First-principles data

With optB86b-vdW, we obtain for a parallel bilayer of GaS sliding from AbbA BccB to AbbA CaaC stacking (under a vertical pressure of 4 GPa, sites lettered from the bottom, anions in capitals) (remark: the same calculation in r2SCAN+rVV10 missed its lab check) a width of a shear domain wall (Frenkel-Kontorova model) of 2.39 nm.